With hybrid DFT (HSE06), we obtain for ordered Ba0.5Sr0.5Au2(11-20) surface (P6/mmm) (7.1 Å film) a theoretical energy gap of 0.00 eV.
Calculations on MoIr2 (Pnma) with r2SCAN+SOC yield a DOS near EF (about ±0.4 eV) of 0.513 states/eV per atom.